Computed values

Q: What does r2SCAN+rVV10 give for the reaction O-H* + Hf(NMe2)4 → O-Hf(NMe2)3* + HNMe2 (Hf(NMe2)4 = tetrakis(dimethylamido)hafnium) at a full inhibitor layer of (dimethylamino)dimethyl(octyl)silane (bound by SiMe2(nOct)(NMe2) + H* → SiC10H23* + C2H7N; 2.8 per nm²), less one molecule per cell, on amorphous SiO2 surface with an OH density of 4.1 nm⁻² (1.45 nm² cell) (remark: not checked against measurements; one patch of a glass that a learned potential made; the reference layer relaxed to a lower form; the slab has a lower form)?
A: The apparent activation energy relative to the separated reactants is -0.22 eV, the activation barrier from the adsorbed state is 0.64 eV, the E(adsorbed products) − E(separated reactants) is -1.38 eV and the ΔE, separated reactants → separated products is -0.87 eV.

Task: estimate the transition-state theory on r2SCAN+rVV10 result for the reaction AlMe2(OiPr) → AlMe(OiPr)* + Me* (AlMe2(OiPr) = isopropoxodimethylaluminium) at a full inhibitor layer of butanethiol (bound by BuSH → C4H9S* + ½ H2; 6.1 per nm²) on bare W(110) surface (1.48 nm² cell, gas at 10 Pa) (remark: not checked against measurements; a higher saddle may lie on the way; from a constrained structure, not a true saddle; the inhibitors move aside, over an unknown barrier; the product can fall back, so it assumes a further step that takes 1 s; with estimated vibrations).
Answer: log10 of the net rate per site in s⁻¹ at 150 °C, ignoring competing reactions -43.5, log10 of the net rate per site in s⁻¹ at 250 °C, ignoring competing reactions -38.2 and log10 of the net rate per site in s⁻¹ at 350 °C, ignoring competing reactions -34.6

Q: What does optB88-vdW//r2SCAN+rVV10 give for the reaction [C4H7O2]* + MoCl5 → Cl* + [C4H7O2]MoCl4* at a full inhibitor layer of butanoic acid (bound by nPrCOOH → C4H7O2* + ½ H2; 5.6 per nm²) on bare TiN(100) slab (1.78 nm² cell) (remark: not checked against measurements; from a constrained structure, not a true saddle; the adsorbed precursor is ionized, so this holds only at about one per cell)?
A: The activation barrier from the adsorbed state is 3.67 eV.

Task: estimate the transition-state theory on ωB97M-V//r2SCAN+rVV10 result for tetrakis(dimethylamido)hafnium adsorbed on a full inhibitor layer of 1-hexyne (bound by BuCCH + OH* → C6H9* + H2O; 5.0 per nm²) on amorphous HfO2 surface with an OH density of 6.7 nm⁻² (1.19 nm² cell) (remark: not checked against measurements; one patch of a glass that a learned potential made; with estimated vibrations).
Answer: molecular desorption activation energy from the local Arrhenius slope at 250 °C 0.77 eV, log10 k_des (k_des in s⁻¹) for desorption of the intact molecule at 150 °C 10.0, log10 k_des (k_des in s⁻¹) for desorption of the intact molecule at 250 °C 11.7 and log10 k_des (k_des in s⁻¹) for desorption of the intact molecule at 350 °C 12.9

Task: estimate the r2SCAN+rVV10 result for the reaction Hf(NMe2)4 → C8H23HfN4* + H* (by C-H scission; Hf(NMe2)4 = tetrakis(dimethylamido)hafnium) at a full inhibitor layer of butyltrihydroxysilane (bound by Si(nBu)(OH)3 → SiC4H11O3* + ½ H2; 5.1 per nm²), less one molecule per cell, on bare Ru(0001) (1.57 nm² cell) (remark: not checked against measurements; from a constrained structure, not a true saddle; the reference layer relaxed to a lower form).
Answer: apparent activation energy relative to the separated reactants 1.64 eV, activation barrier from the adsorbed state 2.27 eV and ΔE_TS = E_TS(with inhibitor) − E_TS(without inhibitor), best site on each surface 5.21 eV

Q: What does transition-state theory on r2SCAN+rVV10 give for the reaction Ru(EtCp)2 → C14H17Ru* + H* (by C-H scission; Ru(EtCp)2 = bis(ethylcyclopentadienyl)ruthenium) at a full inhibitor layer of butylsilane (bound by SiH3(nBu) → SiC4H11* + ½ H2; 6.1 per nm²) on bare Cu(111) surface (1.48 nm² cell, gas at 10 Pa) (remark: not checked against measurements; a surface atom is drawn up, over an unknown barrier; from a constrained structure, not a true saddle; the final products' energy is unknown; with estimated vibrations)?
A: The log10 of the net rate per site in s⁻¹ at 150 °C, ignoring competing reactions is -56.4, the log10 of the net rate per site in s⁻¹ at 250 °C, ignoring competing reactions is -45.8 and the log10 of the net rate per site in s⁻¹ at 350 °C, ignoring competing reactions is -38.5.